DFT results

Compound & Space group & System & Theory & Remark & Result \\
\hline
Sr$_2$IrAuIn$_4$ intermetallic & Amm2 & (010) face, film 9.0 angstroms in thickness & LDA & - & vacuum work function 3.3 eV \\
YTaO4 & Pmn21 & (100) surface, 7.1 Å film & PBEsol & - & electron affinity χ 2.6 eV \\
TiV$_3$ intermetallic & P4/nmm & (100) face, film 6.0 angstroms in thickness & LDA & doubtful: it includes the strain energy of another functional's geometry & surface energy per unit area 2.7 J/m2 \\
Ti5AlSn2 & I4/mcm & - & HSE06 & - & density of states within about 0.4 eV of the Fermi energy 0.723 states/eV per atom \\
calcium vanadium manganese oxide (Ca$_2$VMnO$_7$) & Cm & neutral Ca self-interstitial, 33-site supercell & r2SCAN+rVV10 & - & net spin magnetization integrated over the cell 8 Bohr magnetons; maximum atom-resolved spin moment 2.357 Bohr magnetons \\
Tl$_2$SeBr$_6$ (101) & I4/m & film 11.8 angstroms in thickness & r²SCAN & - & surface energy per unit area 0.1 J/m2 \\
Lu$_2$Si$_2$O$_7$ (010) & P2$_1$/c & film 15.9 angstroms in thickness & r²SCAN & - & surface energy per unit area 1.2 J/m2 \\
Ag$_2$Cu$_3$Al$_8$ intermetallic & Cmmm & - & LDA & - & density of states within about 0.4 eV of the Fermi energy 0.271 states/eV per atom \\
TaW$_2$ intermetallic & C2/m & (001) face, film 18.2 angstroms in thickness & N12 & doubtful: it includes the strain energy of another functional's geometry & surface energy per unit area 3.8 J/m2 \\
lanthanum hafnium arsenide (La$_4$HfAs$_5$) & I4 & (100) face, film 9.4 angstroms in thickness & optB88-vdW & doubtful: it includes the strain energy of another functional's geometry & surface energy per unit area 1.1 J/m2 \\
hafnium zirconium tantalum sulfide (HfZrTaS$_6$) & P3m1 & - & OFR2 & - & density of states within about 0.4 eV of the Fermi energy 0.274 states/eV per atom \\
Rh & - & Ru substitutional, on 1 of 27 sublattice sites & HSE06 & doubtful: it includes the strain energy of another functional's geometry & energy of substitution -0.1 eV \\